cubic Br$_{6}$Cs$_{2}$Po in Fm$\bar{3}$m by N12-SX -> theoretical widest gap near the Fermi level 3.426 eV, theoretical gap between filled and empty levels 3.426 eV